Task: estimate the HSE06 result for Ag substituting for Si (Ag_Si) in 4H-carborundum (4H polytype, charge 0, spin 3/2, on the hexagonal site of Si, about C3v symmetry, nucleus: C with 3 Si at 1.85 Å and 1 Ag at 2.15 Å, 2.15 Å from the atom with the most spin, mean of 4 alike).
Answer: principal ¹³C hyperfine value (smallest in size) 2.04 MHz, principal ¹³C hyperfine value (middle in size) 2.25 MHz, principal ¹³C hyperfine value (largest in size) 41.2 MHz and core-polarization part of the isotropic ¹³C hyperfine coupling -16.5 MHz

Q: What does HSE06 give for an O–O defect pair (O_C–O_C) in carbon (C) in Fd3̄m (charge -1, spin 1/2, about Cs symmetry, nucleus: C with 3 C at 1.48 to 1.49 Å, with the most spin)?
A: The principal ¹³C hyperfine value (smallest in size) is 114 MHz, the principal ¹³C hyperfine value (middle in size) is 114 MHz, the principal ¹³C hyperfine value (largest in size) is 337 MHz and the core-polarization part of the isotropic ¹³C hyperfine coupling is -88.4 MHz.